At the rVV10 level, a neutral Se antisite on the vanadium site (Se_V) in orthorhombic molybdenum vanadium selenide (MoVSe4) (space group Pmma) (24-atom cell, μi = μi(pure element)) shows a formation energy of 3.9 eV.
According to GGA-PBEsol, a neutral Ge vacancy defect (Vac_Ge) in rhombohedral NaGeCl3 (space group R3c) (30-atom cell, μi = μi(pure element)) has a formation energy of 1.0 eV.
At the r²SCAN level, a neutral Pd vacancy defect (Vac_Pd) (site 1 of 4) in tetragonal intermetallic Fe2RhPd9 (space group P4/mmm) (48-atom cell, μi = μi(pure element)) shows a formation energy of 1.5 eV.
At the HSE level, a neutral P vacancy defect (Vac_P) in triclinic La6SnP2Se3 (space group P-1) (36-atom cell, μi = μi(pure element)) (remark: doubtful: it includes the strain energy of another functional's geometry) shows a formation energy of 4.2 eV.
At the GAM level, a neutral Nb vacancy defect (Vac_Nb) (site 1 of 3) in tetragonal intermetallic Ta2Nb5 (space group I4/mmm) (35-site supercell, μ_Nb at the Nb-rich limit) (remark: doubtful: it includes the strain energy of another functional's geometry) shows a formation energy of 4.4 eV.
At the r²SCAN level, a neutral F vacancy defect (Vac_F) (site 2 of 6) in triclinic cesium tin gallium fluoride (CsSnGaF6) (space group P1) (27-atom cell, μi = μi(pure element)) (remark: doubtful: it includes the strain energy of another functional's geometry) shows a formation energy of 5.4 eV.
At the SOGGA level, a neutral vanadium vacancy defect (Va_V) (site 2 of 3) in rhombohedral WV3SeTe7 (space group R3m) (36-atom cell, μi = μi(pure element)) (remark: doubtful: it includes the strain energy of another functional's geometry) shows a formation energy of 2.3 eV.
According to r²SCAN, a neutral Pt antisite on the Fe site (Pt_Fe) (site 2 of 2) in orthorhombic intermetallic Fe2Pt (space group Pnma) (24-site supercell, μ_Pt at the Pt-rich limit) has a formation energy of -0.8 eV.
According to r²SCAN, a neutral Pd vacancy defect (Vac_Pd) (11-fold site) in hexagonal intermetallic Pd5AuIn3 (space group P6_3/mcm) (36-atom cell, μi = μi(pure element)) has a formation energy of 0.5 eV.
At the vdW-DF level, a neutral Ta-on-Sn antisite in TaSn2S4Se2 (space group C2/m) (27-atom cell, from the pure elements) (remark: doubtful: it includes the strain energy of another functional's geometry) shows a formation energy of -2.2 eV.
At the HSE level, a neutral S-on-Tl antisite in Fe2TlS2 (space group I4/mmm) (25-atom cell, from the pure elements) (remark: doubtful: it includes the strain energy of another functional's geometry) shows a formation energy of 0.5 eV.
At the r²SCAN level, a neutral Y vacancy in YRhPt (space group Imma) (36-atom cell, from the pure elements) shows a formation energy of 2.0 eV.
According to HSE, a neutral O vacancy (site 1 of 4) in ScAgV2O7 (space group C2) (33-atom cell, from the pure elements) (remark: doubtful: it includes the strain energy of another functional's geometry) has a formation energy of 4.6 eV.
According to r2SCAN+D3(BJ)-ATM, a neutral Pt vacancy defect (Vac_Pt) (site 1 of 2) in trigonal hafnium platinum selenide (HfPt4Se10) (space group P-3m1) (45-atom cell, μi = μi(pure element)) (remark: doubtful: it includes the strain energy of another functional's geometry) has a formation energy of 3.6 eV.
At the r²SCAN level, a neutral Mg-on-La antisite in CaMg6La (space group P-6m2) (48-atom cell, from the pure elements) shows a formation energy of 0.5 eV.
At the SevenNet-0 (machine-learned potential) level, a neutral Ni vacancy defect (Va_Ni) (site 1 of 5) in tetragonal vanadium nickel germanide (VNi14Ge) (space group P4/mmm) (32-atom cell, μi = μi(pure element)) shows a formation energy of 1.3 eV.